When the gas-phase dissociation SiCpMe2⁻ → SiCpMe + CH3⁻ is calculated with ωB97M-V//ωB97X-D3(BJ) (remark: not checked against measurements), the dissociation energy at 0 K is 3.29 eV.
We ran ωB97M-V//ωB97X-D3(BJ) on the gas-phase dissociation Al(MeCp)Me2⁻ (rearranged) → Al(MeCp)Me + CH3⁻ (remark: not checked against measurements; the ion is at best metastable) and found that its dissociation energy at 0 K is 3.16 eV.
When the gas-phase dissociation IrMe3⁻ → IrMe2 + CH3⁻ is calculated with ωB97M-V//ωB97X-D3(BJ) (remark: not checked against measurements), the dissociation energy at 0 K is 3.13 eV.
We ran ωB97M-V//ωB97X-D3(BJ) on the gas-phase reaction CF2ClBr⁻ → CF2Cl⁻ + Br (remark: not checked against measurements) and found that its dissociation energy at 0 K is 1.68 eV.